Computed values

LiTl2AlCl6 (space group Fm-3m) | r2SCAN meta-GGA | Tl 6s electron count per atom (filled states) 2.0 | normalized first moment of the occupied Tl 6s projected density of states about the VBM -2.48 eV | Tl 6p electron count per atom (filled states) 0.7 | Al 3p electron count per atom (filled states) 1.5 | Cl 3p electron count per atom (filled states) 5.5 | normalized first moment of the occupied Cl 3p projected density of states about the VBM -1.59 eV
NiPtZn3Sn2 (space group P6_3/mmc) | r2SCAN meta-GGA | Sn 5s electron count per atom (filled states) 1.6 | mean energy of the filled tin 5s states measured from the Fermi level -7.76 eV | Sn 5p electron count per atom (filled states) 3.0 | mean energy of the filled tin 5p states measured from the Fermi level -3.62 eV
Mg3Au8 (space group C2/m) | r2SCAN meta-GGA | Au 5d electron count per atom (filled states) 9.8 | mean energy of the filled gold 5d states measured from the Fermi level -4.75 eV
Ca2Pt4InSb3 (space group P-4m2) | r2SCAN meta-GGA | Sb 5s electron count per atom (filled states) 1.6 | mean energy of the filled antimony 5s states measured from the Fermi level -10.30 eV | Sb 5p electron count per atom (filled states) 3.6 | mean energy of the filled antimony 5p states measured from the Fermi level -4.12 eV
Ni2Rh (space group C2/c) | r2SCAN meta-GGA | Ni 3d electron count per atom (filled states) 8.7 | mean energy of the filled nickel 3d states measured from the Fermi level -2.26 eV | Rh 4d electron count per atom (filled states) 8.3 | mean energy of the filled rhodium 4d states measured from the Fermi level -3.09 eV
TaNi3Se4 (space group P-43m) | r2SCAN meta-GGA | Ni 3d electron count per atom (filled states) 8.8 | mean energy of the filled nickel 3d states measured from the Fermi level -1.78 eV | Ta 5d electron count per atom (filled states) 4.2 | mean energy of the filled tantalum 5d states measured from the Fermi level -3.32 eV | Se 4p electron count per atom (filled states) 4.5 | mean energy of the filled selenium 4p states measured from the Fermi level -3.90 eV
SrPt3Ga6 (space group P2_1/m) | r2SCAN meta-GGA | Pt 5d electron count per atom (filled states) 9.0 | mean energy of the filled platinum 5d states measured from the Fermi level -3.85 eV | Ga 4s electron count per atom (filled states) 1.2 | mean energy of the filled gallium 4s states measured from the Fermi level -6.46 eV | Ga 4p electron count per atom (filled states) 2.1 | mean energy of the filled gallium 4p states measured from the Fermi level -3.60 eV
KTlCa2F8 (space group Pmmm) | r2SCAN meta-GGA | F 2p electron count per atom (filled states) 5.7 | normalized first moment of the occupied F 2p projected density of states about the VBM -1.96 eV
Y2Fe2CP2 (space group C2/m) | r2SCAN meta-GGA | Y 4d electron count per atom (filled states) 2.2 | Fe 3d electron count per atom (filled states) 6.9 | mean energy of the filled iron 3d states measured from the Fermi level -2.84 eV | C 2p electron count per atom (filled states) 3.3 | mean energy of the filled carbon 2p states measured from the Fermi level -4.01 eV | P 3p electron count per atom (filled states) 3.8
Na5AtBr4 (space group C2/m) | r2SCAN+rVV10 | At 6p electron count per atom (filled states) 5.7 | normalized first moment of the occupied At 6p projected density of states about the VBM -1.10 eV | Br 4p electron count per atom (filled states) 5.7 | normalized first moment of the occupied Br 4p projected density of states about the VBM -2.20 eV
K2Ce(PO4)2 (space group I4_1/amd) | r2SCAN meta-GGA | K 3p electron count per atom (filled states) 6.0 | normalized first moment of the occupied K 3p projected density of states about the VBM -11.91 eV | Ce 5d electron count per atom (filled states) 1.4 | normalized first moment of the occupied Ce 5d projected density of states about the VBM -3.45 eV | Ce 4f electron count per atom (filled states) 0.8 | normalized first moment of the occupied Ce 4f projected density of states about the VBM -1.53 eV
CaLaAu4 (space group I-4m2) | r2SCAN meta-GGA | La 5d electron count per atom (filled states) 2.2 | mean energy of the filled lanthanum 5d states measured from the Fermi level -2.91 eV | La 4f electron count per atom (filled states) 0.2 | mean energy of the filled lanthanum 4f states measured from the Fermi level -2.78 eV | Au 5d electron count per atom (filled states) 9.7 | mean energy of the filled gold 5d states measured from the Fermi level -4.67 eV
CaNbWO6 (space group Pc) | r2SCAN+U | Nb 4d electron count per atom (filled states) 2.5 | normalized first moment of the occupied Nb 4d projected density of states about the VBM -5.62 eV | W 5d electron count per atom (filled states) 3.2 | normalized first moment of the occupied W 5d projected density of states about the VBM -5.37 eV | O 2p electron count per atom (filled states) 4.9 | normalized first moment of the occupied O 2p projected density of states about the VBM -4.43 eV
PrRh3B2 (space group P6/mmm) | r2SCAN meta-GGA | Pr 5d electron count per atom (filled states) 2.1 | mean energy of the filled praseodymium 5d states measured from the Fermi level -3.03 eV | Rh 4d electron count per atom (filled states) 8.2 | mean energy of the filled rhodium 4d states measured from the Fermi level -3.23 eV | B 2p electron count per atom (filled states) 2.3 | mean energy of the filled boron 2p states measured from the Fermi level -4.18 eV
YZrPb (space group P4/nmm) | r2SCAN meta-GGA | Y 4d electron count per atom (filled states) 1.9 | mean energy of the filled yttrium 4d states measured from the Fermi level -1.81 eV | Zr 4d electron count per atom (filled states) 3.1 | mean energy of the filled zirconium 4d states measured from the Fermi level -1.28 eV | Pb 6s electron count per atom (filled states) 1.4 | mean energy of the filled lead 6s states measured from the Fermi level -9.05 eV
La3Zn4Si4 (space group Immm) | r2SCAN meta-GGA | Si 3p electron count per atom (filled states) 3.4 | mean energy of the filled silicon 3p states measured from the Fermi level -2.95 eV
NaLiTeCl6 (space group P-31c) | r2SCAN+rVV10 | Te 5s electron count per atom (filled states) 2.0 | normalized first moment of the occupied Te 5s projected density of states about the VBM -10.26 eV | Te 5p electron count per atom (filled states) 2.6 | Cl 3p electron count per atom (filled states) 5.5 | normalized first moment of the occupied Cl 3p projected density of states about the VBM -1.87 eV
Fe2Ti3Sn(PO4)6 (space group P1) | r2SCAN+U | Fe 3d electron count per atom (filled states) 6.1 | normalized first moment of the occupied Fe 3d projected density of states about the VBM -4.83 eV | Ti 3d electron count per atom (filled states) 2.0 | normalized first moment of the occupied Ti 3d projected density of states about the VBM -4.67 eV | Sn 5s electron count per atom (filled states) 0.6 | normalized first moment of the occupied Sn 5s projected density of states about the VBM -11.14 eV
Cs2AgAsBr6 (space group Fm-3m) | r2SCAN+rVV10 | Cs 5p electron count per atom (filled states) 6.0 | normalized first moment of the occupied Cs 5p projected density of states about the VBM -7.66 eV | Ag 4d electron count per atom (filled states) 9.8 | normalized first moment of the occupied Ag 4d projected density of states about the VBM -3.20 eV | As 4s electron count per atom (filled states) 2.0 | normalized first moment of the occupied As 4s projected density of states about the VBM -10.29 eV
TaCu4Au5 (space group P4/mmm) | r2SCAN meta-GGA | Ta 5d electron count per atom (filled states) 4.1 | mean energy of the filled tantalum 5d states measured from the Fermi level -2.54 eV | Cu 3d electron count per atom (filled states) 9.8 | mean energy of the filled copper 3d states measured from the Fermi level -2.53 eV | Au 5d electron count per atom (filled states) 9.7 | mean energy of the filled gold 5d states measured from the Fermi level -5.00 eV
Cu3VSe2S2 (space group Cmm2) | r2SCAN meta-GGA | Cu 3d electron count per atom (filled states) 9.6 | normalized first moment of the occupied Cu 3d projected density of states about the VBM -2.56 eV | V 3d electron count per atom (filled states) 3.9 | normalized first moment of the occupied V 3d projected density of states about the VBM -2.85 eV | Se 4p electron count per atom (filled states) 4.6 | normalized first moment of the occupied Se 4p projected density of states about the VBM -3.40 eV
ThCoSn (space group P-62m) | r2SCAN meta-GGA | Th 6d electron count per atom (filled states) 2.9 | mean energy of the filled thorium 6d states measured from the Fermi level -2.66 eV | Th 5f electron count per atom (filled states) 0.6 | mean energy of the filled thorium 5f states measured from the Fermi level -1.57 eV | Co 3d electron count per atom (filled states) 8.0 | mean energy of the filled cobalt 3d states measured from the Fermi level -1.57 eV
ZrTiNi4 (space group F-43m) | r2SCAN meta-GGA | Zr 4d electron count per atom (filled states) 3.2 | mean energy of the filled zirconium 4d states measured from the Fermi level -2.80 eV | Ti 3d electron count per atom (filled states) 2.8 | mean energy of the filled titanium 3d states measured from the Fermi level -2.14 eV | Ni 3d electron count per atom (filled states) 8.8 | mean energy of the filled nickel 3d states measured from the Fermi level -2.40 eV
Rb2Cu2ZrSe4 (space group C2/m) | r2SCAN+rVV10 | Rb 4p electron count per atom (filled states) 6.0 | mean energy of the filled rubidium 4p states measured from the Fermi level -12.04 eV | Cu 3d electron count per atom (filled states) 9.8 | mean energy of the filled copper 3d states measured from the Fermi level -2.40 eV | Zr 4d electron count per atom (filled states) 2.7 | Se 4p electron count per atom (filled states) 4.9
CuMoF6 (space group P-1) | r2SCAN+U | Cu 3d electron count per atom (filled states) 9.1 | normalized first moment of the occupied Cu 3d projected density of states about the VBM -2.15 eV | Mo 4d electron count per atom (filled states) 3.4 | normalized first moment of the occupied Mo 4d projected density of states about the VBM -4.07 eV | F 2p electron count per atom (filled states) 5.6 | normalized first moment of the occupied F 2p projected density of states about the VBM -4.66 eV
LaFeP (space group P4/nmm) | r2SCAN+rVV10 | La 5d electron count per atom (filled states) 2.3 | mean energy of the filled lanthanum 5d states measured from the Fermi level -2.00 eV | La 4f electron count per atom (filled states) 0.2 | mean energy of the filled lanthanum 4f states measured from the Fermi level -1.83 eV | Fe 3d electron count per atom (filled states) 7.0 | mean energy of the filled iron 3d states measured from the Fermi level -1.92 eV
Ba2Zn7F18 (space group P-1) | r2SCAN meta-GGA | Ba 5p electron count per atom (filled states) 6.0 | normalized first moment of the occupied Ba 5p projected density of states about the VBM -9.51 eV | Zn 3d electron count per atom (filled states) 10 | normalized first moment of the occupied Zn 3d projected density of states about the VBM -2.90 eV | F 2p electron count per atom (filled states) 5.8 | normalized first moment of the occupied F 2p projected density of states about the VBM -2.63 eV
Ca6In5Al (space group Cmmm) | r2SCAN meta-GGA | In 5s electron count per atom (filled states) 1.6 | mean energy of the filled indium 5s states measured from the Fermi level -5.31 eV | In 5p electron count per atom (filled states) 2.7 | mean energy of the filled indium 5p states measured from the Fermi level -1.60 eV | Al 3p electron count per atom (filled states) 2.7 | mean energy of the filled aluminum 3p states measured from the Fermi level -1.50 eV
Ta3V8Sn (space group P3m1) | r2SCAN meta-GGA | Sn 5p electron count per atom (filled states) 3.1 | mean energy of the filled tin 5p states measured from the Fermi level -3.66 eV
Gd3UO4Cl4 (space group Pmm2) | r2SCAN+U | Gd 5d electron count per atom (filled states) 1.2 | normalized first moment of the occupied Gd 5d projected density of states about the VBM -5.77 eV | Gd 4f electron count per atom (filled states) 7.1 | normalized first moment of the occupied Gd 4f projected density of states about the VBM -5.99 eV | U 6d electron count per atom (filled states) 1.2 | normalized first moment of the occupied U 6d projected density of states about the VBM -5.89 eV
C10H12Ag2N2O6S8 (space group P2_1/c) | r2SCAN+rVV10 | N 2p electron count per atom (filled states) 1.8 | normalized first moment of the occupied N 2p projected density of states about the VBM -9.45 eV | H 1s electron count per atom (filled states) 0.6 | normalized first moment of the occupied H 1s projected density of states about the VBM -6.34 eV | S 3p electron count per atom (filled states) 3.8 | normalized first moment of the occupied S 3p projected density of states about the VBM -4.61 eV
PdSnAs2 (space group C2/m) | r2SCAN meta-GGA | As 4s electron count per atom (filled states) 1.7 | mean energy of the filled arsenic 4s states measured from the Fermi level -10.81 eV | As 4p electron count per atom (filled states) 3.3 | mean energy of the filled arsenic 4p states measured from the Fermi level -3.49 eV